Computed values

LaYAl2O6 (space group Pmc21) by DFT-r2SCAN -> volume per atom 10.6 Å³ per atom
RhGeAs (space group P21/c) by DFT-r2SCAN -> computed electronic band gap 0.00 eV
ScAg₂Al (space group Fm-3m, #225) by DFT-PBE -> net magnetic moment μ 0.00 Bohr magnetons per atom
Ca₂DySi₃(301) (space group Pnma, #62) by DFT-r2SCAN -> work function Φ 2.17 eV
CsYMgSe₃ (space group Cmcm, #63) by DFT-r2SCAN -> computed electronic band gap 2.92 eV
Zn₂GaSe₃Br (space group P1, #1) by the study of doping limits (r²SCAN, against HSE06's band edges) -> p-type pinning energy relative to the VBM 0.83 eV, n-type pinning energy below the CBM 0.88 eV, lesser of the p-type doping limit above E_V and the n-type doping limit below E_C 0.83 eV
Cs2PdH4 (space group P42/mnm) by DFT-HSE06 -> computed minimum direct band gap 4.22 eV
BaCu₂Te₂ (space group Pnma, #62), interstitial H atom by r²SCAN, against HSE06's band edges -> donor CTL below the CB minimum 1.03 eV, acceptor level of interstitial hydrogen above the valence-band maximum 0.43 eV, deepest defect energy level (above the VBM or below the CBM, whichever is closer) 0.43 eV
CsYZn2Se4 (space group C2/m) by r²SCAN+rVV10 -> E_f -1.39 eV/atom
FeCoGeAs (space group P2₁/c, #14) by DFT-r2SCAN -> E_f -0.09 eV/atom
surface of H₃C–Si–NH–Si–H dimers at an applied strain of +0.5% by DFT-PBE -> E_strain + E_steric 0.30 eV per dimer, ionisation energy 3.61 eV
Er₅Pt₄(11-20) (space group R-3m, #166) by DFT-r2SCAN -> work function Φ 3.36 eV